Simulation summary

crystal & system & theory & remark & non-dissociative adsorption energy (negative if bound) [eV] \\
\hline
bare Ru(0001) & TiBr4 adsorbed, 1.01 nm² cell & rev-vdW-DF2//r²SCAN+rVV10 & this method missed its lab check on desorption; the adsorbed molecule has a nearly broken bond & -3.80 \\
clean Mo(110) surface & tetrakis(dimethylamido)molybdenum adsorbed on a full inhibitor layer of (dimethylamino)trimethylsilane (bound by SiMe3(NMe2) → SiC5H14N* + ½ H2; 2.0 per nm²), 1.54 nm² supercell & r²SCAN+rVV10 & not checked against measurements & -0.62 \\
clean W(110) surface & tetrakis(ethylmethylamido)hafnium adsorbed on a full inhibitor layer of aniline (bound by aniline → C6H6N* + ½ H2; 2.0 per nm²), less one molecule per cell,, 1.48 nm² supercell & optB88-vdW//r²SCAN+rVV10 & not checked against measurements & -1.61 \\
clean Cu(111) surface & tricarbonyl(trimethylenemethane)ruthenium adsorbed on a full inhibitor layer of ethanol (bound by EtOH → C2H5O* + ½ H2; 4.7 per nm²), less one molecule per cell,, 1.48 nm² supercell & optB88-vdW//r²SCAN+rVV10 & not checked against measurements; the inhibitors move aside, over an unknown barrier & -0.76 \\
a-Si$_2$N$_2$O with NH$_2$, OH and NH surface densities of 1.7, 3.4 and 3.4 nm⁻² & MoO2Cl2 adsorbed on a full inhibitor layer of (dimethylamino)trimethylsilane (bound by SiMe3(NMe2) + H* → SiC3H9* + C2H7N; 2.5 per nm²), less one molecule per cell,, 1.18 nm² supercell & rev-vdW-DF2//r²SCAN+rVV10 & not checked against measurements; one patch of a glass that a learned potential made; the slab has a lower form & -0.89 \\
amorphous SiO$_2$ with 4.1 OH per nm² plus the O-WF$_5$* groups left by O-H* + WF$_6$ → O-WF$_5$* + HF & H2 adsorbed, 1.45 nm² supercell & optB88-vdW//r²SCAN+rVV10 & not checked against measurements; one patch of a glass that a learned potential made; the reference surface relaxed to a lower form; the slab has a lower form & -0.07 \\
amorphous Si$_3$N$_4$ with surface densities of 4.3 NH$_2$ and 4.3 NH per nm² & bis(acetylacetonato)dioxomolybdenum adsorbed on a full inhibitor layer of acetic acid (bound by AcOH + NH2* → C2H3O2* + NH3; 4.3 per nm²), less one molecule per cell,, 1.16 nm² supercell & optB88-vdW//r²SCAN+rVV10 & not checked against measurements; crowded by its periodic images; one patch of a glass that a learned potential made; the slab has a lower form & -1.33 \\
a-Al$_2$O$_3$ with an OH site density of 7.2 sites/nm² & Mo(CO)6 adsorbed on a full inhibitor layer of aniline (bound by aniline + OH* → C6H6N* + H2O; 4.5 per nm²), 1.11 nm² supercell & optB88-vdW//r²SCAN+rVV10 & not checked against measurements; one patch of a glass that a learned potential made; the slab has a lower form & -0.47 \\
a-HfO$_2$ with an OH site density of 6.7 sites/nm² & bis(ethylcyclopentadienyl)ruthenium adsorbed on a full inhibitor layer of ethanol (bound by EtOH + OH* → C2H5O* + H2O; 5.9 per nm²), less one molecule per cell,, 1.19 nm² supercell & HSE06-D3(BJ)//r²SCAN+rVV10 & not checked against measurements; one patch of a glass that a learned potential made & -0.98 \\
amorphous WO3 with 4.1 OH per nm² (a model of tungsten's native oxide) & MoO2Br2 adsorbed, 1.46 nm² cell & optB88-vdW//r²SCAN+rVV10 & not checked against measurements; one patch of a glass that a learned potential made & -0.83 \\
Cu$_2$O(100) slab with 5.6 bridge-bonded OH per nm² (native Cu oxide model) & tricarbonyl(trimethylenemethane)ruthenium adsorbed on a full inhibitor layer of ethanol (bound by EtOH + OH* → C2H5O* + H2O; 5.6 per nm²), 1.43 nm² supercell & HSE06-D3(BJ)//r²SCAN+rVV10 & not checked against measurements & -0.43 \\
bare TiN(100) slab & acetic acid adsorbed, 1.16 nm² supercell & r²SCAN+rVV10 & not checked against measurements; its electronic state is in doubt & -1.21 \\
a-TiO$_2$ with an OH site density of 4.1 sites/nm² & TiCl4 adsorbed on a full inhibitor layer of aniline (bound by aniline + OH* → C6H6N* + H2O; 2.7 per nm²), less one molecule per cell,, 1.46 nm² supercell & rev-vdW-DF2//r²SCAN+rVV10 & not checked against measurements; one patch of a glass that a learned potential made & -1.63 \\